Calculated properties

| formula | symmetry | case | theory | result |
|---|---|---|---|---|
| ZrMg | No. 129 | - | EAM (force field) | volume 22.2 Å³ per atom |
| VCuAl | - | (001) film, about 8 Å thick | hybrid DFT (HSE06) | theoretical band gap 0.00 eV |